| compound | symmetry | theory | remark | effective mass of electrons [m_0] |
|---|---|---|---|---|
| Ca2Mg2Se3S | Amm2, #38 | LDA | - | 0.22 |
| ordered AlP0.2Sb0.8 | I-4, #82 | EV93 | doubtful | 0.35 |